{"formula": "gaseous AlMe(OMe)2⁺", "case": "doublet, cation of: dimethoxo(methyl)aluminium", "xc": "ωB97X-D3(BJ)", "lowest single-ligand methoxide spin population (Hirshfeld analysis)": 0.02, "highest Hirshfeld spin density on a single methoxy group": 0.96}
{"formula": "Ti", "sg": "P63/mmc", "case": "Ge on Ti's site at the I2 stacking fault on (0001)", "xc": "r²SCAN", "remark": "this method probably overstates the magnetism", "nearest-neighbour distance of Ge at the site closest to the fault plane [Å]": 2.843, "distance between Ge and its closest neighboring atom, far from the fault [Å]": 2.823, "ΔV_rel at a site remote from the fault plane [Å³]": -5.0}
{"formula": "IrSi", "sg": "Pnma", "case": "free-standing 0.58 nm diameter [010] nanowire, 6 atoms per repeat, as Ir3Si3", "xc": "r²SCAN", "remark": "magnetic here, unlike the bulk, perhaps spuriously; its moments gain little, and may vanish with more k-points", "g(EF), electronic density of states per atom at the Fermi level [states/(eV atom)]": 0.263}
{"formula": "tetragonal (P42/nmc) HfO2 with Al on 12.5% of the cation sites, Si on 6.25% of the cation sites and compensating vacancies on 3.12% of the O sites", "case": "stress-free, one quasi-random Hf26Al4Si2O62 cell", "xc": "r²SCAN+rVV10", "remark": "not checked against measurements; the tetragonal cell is distorted, and is tetragonal only on average", "mean electronic dielectric constant": 4.40}
{"formula": "first transition state in the aqueous cleavage of the Ge-Si bond of GeH-Si at a corner of a ten-atom cage cut from silicon and capped with H, as on a (111) face, with Si elsewhere (a cluster model of SiGe) by water", "case": "3 further explicit waters, in pure water, direct path with no adduct; at this point: Ge-O forms and Ge-Si breaks", "xc": "ωB97M-V/SMD//B3LYP-D4", "Ge-Si Wiberg bond order (bond to the leaving group)": 0.35, "IAO atomic charge at the Ge centre [e]": 0.37, "partial charge on the leaving silicon from intrinsic atomic orbital analysis [e]": -0.20, "Ge-O Wiberg bond order (forming bond)": 0.48}
{"formula": "gaseous TeO2Br", "case": "name: bromodioxotellurium", "xc": "ωB97M-V without VV10//ωB97X-D3(BJ)", "permanent dipole moment [D]": 2.95}
{"formula": "CF adsorbed on α-cristobalite SiO2(101) with 4.9 single silanols per nm²", "case": "coverage 0.61 per nm², intact", "xc": "RPBE-D3//r²SCAN+rVV10", "remark": "the same calculation in r2SCAN+rVV10 missed its lab check; at best metastable, as a reacted form is lower in r2SCAN+rVV10", "adsorption energy (negative if bound) [eV]": -0.30}
{"formula": "boron monophosphide", "sg": "F-43m", "case": "four-layer ABAB-stacked (hexagonal) inclusion on (111), both faces together, repeated every 50 Å", "xc": "r²SCAN", "remark": "not checked against measurements; a shift away from the gap comes only from the repetition", "theoretical decrease in band gap [eV]": 0.100, "VBM shift relative to the perfect crystal [eV]": 0.140, "conduction band minimum relative to that of the pristine bulk [eV]": 0.039}
{"formula": "gaseous Ni(NH2)2⁺", "case": "doublet, cation of: diamidonickel", "xc": "ωB97X-D3(BJ)", "remark": "a ground state's spin is unsure", "Ni Hirshfeld charge [e]": 0.51, "least positive Hirshfeld partial charge on an amido (NH2) ligand [e]": 0.17, "maximum Hirshfeld charge among the amido ligands [e]": 0.32, "Hirshfeld spin on Ni": 1.20, "lowest spin population on any coordinated NH2 group from Hirshfeld analysis": -0.81, "maximum spin population on an individual amido ligand from Hirshfeld analysis": 0.61}
{"formula": "amorphous oxide with a metal composition of In:Ga:Zn = 3:2:1", "case": "In atom (neighbours O at 2.07, 2.10, 2.11, 2.13 and 2.34 Å; nearest metal Zn at 2.94 Å; 2.56 Å from the defect) at interstitial H (charge +1; as a hydroxyl; nearest metals In at 2.6 Å, Ga at 2.6 Å, In at 2.8 Å, In at 3.1 Å and In at 3.1 Å)", "xc": "LAK on r²SCAN geometries", "remark": "such values missed their lab check, which had only other elements; a learned potential made the glass; includes a lasting rearrangement of the glass", "nuclear quadrupole interaction constant C_Q(¹¹⁵In) [MHz]": 106, "η (EFG)": 0.63}
{"formula": "β-trisilicon tetranitride", "case": "P–B complex (P_Si–B_Si), charge +1, spin 1/2, about C1 symmetry, nucleus: B with 4 N at 1.56 to 1.71 Å, part of the defect, 1.71 Å from the atom with the most spin", "xc": "HSE06", "spin density integrated over the atom's Voronoi cell [electrons]": -0.011, "site-projected net spin of s character (PAW sphere) [electrons]": -0.003, "p-orbital spin population in the atom's PAW sphere [electrons]": -0.012}
{"formula": "gaseous ZnEt(nPr)⁺", "case": "doublet, cation of: ethyl(propyl)zinc", "xc": "ωB97X-D3(BJ)", "Zn Hirshfeld charge [e]": 0.57, "total Hirshfeld charge of the C₂H₅ ligand [e]": 0.19, "Hirshfeld charge on the propyl ligand [e]": 0.23, "Hirshfeld spin on Zn": 0.04, "Hirshfeld spin population on the ethyl ligand": 0.48, "Hirshfeld spin population on the propyl ligand": 0.48}